Computed values

formula	symmetry	case	method	remark	result
pyrite-type platinum diantimonide	-	(111)-oriented surface, d_slab = 7.5 Å	DFT (PBE)	doubtful: the cell's symmetry or starting geometry may have kept it from a lower structure	WF 4.54 eV
SnZrF6	P2/c	sheet, 1 layer	DFT-LDA	-	ionization potential 7.15 eV
Cs₂WCl₆ (cesium hexachlorotungstate(IV))	-	(110) slab, roughly 7 Å in thickness, outermost Cl sites occupied by Br	rev-vdW-DF2	-	WF 4.44 eV
Sn₄PbSrBa₂O₁₂	I4/mmm	-	DFT (PBE)	-	conduction-band effective mass 0.18 m₀